Sb2OSSe (No. 12), 2D slab, 2-layer stack / HISS+SOC / calculated E<sub>g</sub>^dir 2.438 eV
Sr<sub>5</sub>N<sub>2</sub>S<sub>2</sub>(010) slab (C2/m), 9.7 Å film / HISS / calculated E<sub>g</sub>^dir 1.843 eV
Cs<sub>2</sub>Cd<sub>2</sub>SPo<sub>2</sub>(010) slab (C2/m), 7.1 Å film / HISS / calculated E<sub>g</sub>^dir 2.333 eV
Tl2TiO3 (Pnma), (100) surface, 12.6 Å film / N12-SX (remark: doubtful: the cells may differ in a second way, such as a distortion that only some of them made, so their differences needn't come from the stated change) / calculated E<sub>g</sub>^dir 3.453 eV
Hf<sub>2</sub>TiSe<sub>6</sub> (P-31m), freestanding sheet, 4 layers / r2SCAN+D3(BJ) / calculated E<sub>g</sub>^dir 0.818 eV
Bi<sub>2</sub>Sb<sub>2</sub>STe<sub>5</sub> (Cm), freestanding sheet, 1 layer / PBE0@PBE / calculated E<sub>g</sub>^dir 1.995 eV
FrLi<sub>2</sub>As(010) slab (Pmmn), 14.1 Å film / HSE06 / calculated E<sub>g</sub>^dir 1.096 eV
Ba<sub>2</sub>SrWO<sub>6</sub>(010) slab (C2/m), 9.0 Å film / HSE06 / calculated E<sub>g</sub>^dir 3.639 eV
Ge<sub>2</sub>Si<sub>2</sub>C(010) slab (Cm), 3.6 Å film / r²SCAN / calculated E<sub>g</sub>^dir 1.000 eV
ordered Cd<sub>0.5</sub>Zn<sub>0.5</sub>S(010) slab (Cm), 9.8 Å film / r²SCAN / calculated E<sub>g</sub>^dir 2.339 eV
Sn<sub>2</sub>HgS<sub>3</sub>(100) slab (I4/mmm), 7.9 Å film / HSE03+SOC / calculated E<sub>g</sub>^dir 1.743 eV
CsO2Cl (Cmcm), (100) surface, 16.2 Å film / PBEsol / calculated E<sub>g</sub>^dir 2.338 eV